The band of the Si-O stretch of OH bonded to Hf and Si (one mode per cell) at the reacting site before the step O-HfCl3* + N2H4 → O-HfCl2(NHNH2)* + HCl (earlier: HfCl4 binds at O-H and loses Cl as HCl) on α-cristobalite SiO₂(101) with a single-silanol density of 4.9 nm⁻² (computational cell 1.6 nm² in area) was studied in rev-vdW-DF2 (remark: such values missed their lab check in r2SCAN+rVV10; less sure, as it couples to atoms that were held), where its harmonic wavenumber equals 799 cm-1.